Simulation summary

hydroxylated (001) surface of anatase TiO2 with 4.7 terminal OH groups per nm², surface Ti atom (bonded to 6 O; 1.5 Å below the adsorbate-free surface's top heavy atom) beside intact adsorbed SiCl4, surface coverage 0.78 nm⁻²
functional: r2SCAN ΔSCF on r2SCAN+rVV10 geometries
remark: its lab check passed, but had no case like this; the real surface's full reconstruction is left out; its calibration, in a metal, may not carry over; less sure, as electrons probably drifted into a level that the hole pulls down; less sure for a transition metal in a compound
Ti 2p3/2 binding energy (referenced to the vacuum level of the adsorbate-free surface, calibrated to one measured line): 463.35 eV

clean (100) surface of TiN, surface Ti atom (bonded to 5 N, and to Cl of the adsorbate; level with the adsorbate-free surface's top heavy atom; one of 3 alike) beside intact adsorbed InCl3, surface coverage 0.86 nm⁻²
functional: r2SCAN ΔSCF on r2SCAN+rVV10 geometries
remark: its lab check passed, but had no case like this; partly dissociated, with a bond stretched by over 18%; its calibration, in a metal, may not carry over
binding energy of the Ti 2p3/2 photoemission line (zero at the Fermi level, calibrated using one measured line): 455.12 eV